DFT results

Calculations on Li2HfCl6 in R-3 (uniaxial [11-20] strain of -1%) with r2SCAN+rVV10 yield an energy relative to the unstrained cell of 0.335 meV/atom and a uniaxial stress, positive in tension of -0.491 GPa. Calculations on OsO2 in P42/mnm (+3.6% shear strain between [110] and [001]) with SevenNet-0 (machine-learned potential) yield an energy relative to the unstrained cell of 2.454 meV/atom and a shear stress of 2.016 GPa. Calculations on InAlP2 in P-4m2 (under biaxial strain of +3% in the (001) plane, other dimensions fixed) with DFT (r2SCAN) yield an energy relative to the unstrained cell of 21.50 meV/atom and a mean in-plane stress, positive in tension of 4.725 GPa. With hybrid DFT (HSE06), we obtain for AgInSe2 in R-3m (-1.5% biaxial strain in the (11-20) plane) an energy relative to the unstrained cell of 3.376 meV/atom and a mean in-plane stress, positive in tension of -1.606 GPa. Calculations on Cs2SnHgBr6 in R-3 (+3.6% biaxial strain in the (0001) plane) with MACE-MPA-0+D3(BJ) (machine-learned potential) yield an energy relative to the unstrained cell of 9.646 meV/atom and a mean in-plane stress, positive in tension of 1.156 GPa. Calculations on beta-Ga2O3 in C2/m (+1% uniaxial strain along [010]) with PET-MAD-S 1.6 (machine-learned potential) yield an energy relative to the unstrained cell of 0.819 meV/atom and a uniaxial stress, positive in tension of 2.552 GPa. Calculations on BaCu3O4 in Cmmm (under biaxial strain of +3% in the (010) plane, other dimensions fixed) with PET-OMat-S (machine-learned potential) yield an energy relative to the unstrained cell of 14.51 meV/atom and a mean in-plane stress, positive in tension of 4.697 GPa. Calculations on Mg2Sn2P3As in C2 (under biaxial strain of +2.25% in the (001) plane, other dimensions fixed) with PBEsol+D3(BJ) yield an energy relative to the unstrained cell of 10.58 meV/atom and a mean in-plane stress, positive in tension of 2.914 GPa. Calculations on Nb4Mo in I4/m ((001)-plane biaxial strain: -0.5%) with PET-OMAD-S (machine-learned potential) yield an energy relative to the unstrained cell of 0.664 meV/atom and a mean in-plane stress, positive in tension of -1.250 GPa. Calculations on Pb2Sn2HgS5 in Cm ((010)-plane biaxial strain: -0.75%) with MACE-MPA-0 (machine-learned potential) yield an energy relative to the unstrained cell of 0.715 meV/atom and a mean in-plane stress, positive in tension of -0.585 GPa. With DFT (r2SCAN), we obtain for SrMgAl4 in P6/mmm (-1% uniaxial strain along [11-20]) (remark: doubtful: the k-mesh, or the interpolation on it, may be too coarse) an energy relative to the unstrained cell of -0.239 meV/atom and a uniaxial stress, positive in tension of 0.346 GPa. Calculations on KNbO3 in Amm2 ([001], [100] shear strain component = +1.12%) with vdW-DF3-opt2 yield an energy relative to the unstrained cell of 0.322 meV/atom and a shear stress of 0.862 GPa.